DFT results

orthorhombic Rh₂Sc₇Te₂ [Imm2] by r²SCAN => ⟨ε_2^inter⟩ (800–2500 nm) 32
P2H [C2/m] by r²SCAN+rVV10 => elastic stiffness constant C11 33.2 GPa, elastic stiffness constant C12 8.4 GPa, elastic stiffness constant C13 4.6 GPa, elastic stiffness constant C22 170 GPa, elastic stiffness constant C23 9.6 GPa, elastic stiffness constant C33 20.2 GPa
monoclinic Cs₃YbS₃O₁₂ [Cc] by r²SCAN => calculated direct band gap 0.96 eV, calculated band gap with SOC 0.82 eV
orthorhombic Al₂GaLa [Cmcm] by r²SCAN => unscreened plasma frequency 3.55 eV, RMS Fermi velocity 5.95 ×10⁵ m/s, figure of merit ρ_0λ 25.0 ×10⁻¹⁶ Ω m², lowest plasma frequency ω_p 2.74 eV, maximum plasma frequency 4.72 eV, resistivity–mean free path product along the best axis 14.8 ×10⁻¹⁶ Ω m²
Ca2CrVO7 [Cm] by r²SCAN+U => Cr local moment 0.76 μ_B
La6Mg2CoNi [I4/m] by r²SCAN => rigidity modulus 7.8 GPa, Young's modulus 21.9 GPa, Poisson ratio 0.40, D_calc 5.15 g cm⁻³, K 36.1 GPa, universal anisotropy index (5G_V/G_R + K_V/K_R − 6) 1.0
tetragonal Cu₉SrGe₄ [I4/mcm] by r²SCAN => width of the hyperbolic region 0.00 eV, ⟨ε_2^inter⟩ (800–2500 nm) 44
orthorhombic AuRhMg₄La₂ [Amm2] by r²SCAN => compression modulus 54 GPa
tetragonal Ga₂Rh₄NiMg [P4/mmm] by r²SCAN => avg. Bader vol. (Mg) 4.8 Å^3, avg. Bader vol. (Ni) 10.3 Å^3, avg. Bader vol. (Rh) 17.3 Å^3, avg. Bader vol. (Ga) 11.5 Å^3
monoclinic NbZrTe₃ [C2/m] by r²SCAN+rVV10 => real relative permittivity (n² − k²) at 633 nm 13, ε″(633 nm) 15
LaPd8Cu4 [I4/mmm] by r²SCAN => maximum ρλ over the transport axes 20.0 ×10⁻¹⁶ Ω m²
cubic Pb₃U [Pm3̄m] by r²SCAN => ε″ (interband, 3 eV) 14, ε″ (interband, 5 eV) 8.8
tetragonal ZnPt₂Fe [I4/mmm] by r²SCAN => number of 3d electrons per iron atom in filled states 6.5, normalized first moment of the occupied Fe 3d projected density of states about E_F -4.10 eV, number of 5d electrons per platinum atom in filled states 9.2, normalized first moment of the occupied Pt 5d projected density of states about E_F -3.91 eV, number of 3d electrons per zinc atom in filled states 10, normalized first moment of the occupied Zn 3d projected density of states about E_F -7.67 eV
orthorhombic Au₂Mg₃Y [Pmc2₁] by r²SCAN => bare conduction-electron plasma energy E_p 4.19 eV, lowest bare plasma energy over all polarisations 3.46 eV, lowest plasmon energy 10.72 eV, plasmonic FOM (−Re ε/Im ε) at 633 nm 0.65, solar absorptance α_s (opaque) 29 %, luminous transmittance T_lum for a 10 nm thin film 25 %
monoclinic Co₂Ti₃Zr₂ [C2/m] by r²SCAN => volume-normalised absorption cross-section of a small spherical particle in water over 400–700 nm 11 μm²/μm³, volume-normalised absorption cross-section of a small spherical particle in water over 700–1350 nm 4.0 μm²/μm³
monoclinic Pb₂CuP₂O₈ [C2/m] by HSE => size of the largest magnetic moment inside any copper atomic sphere 0.76 μ_B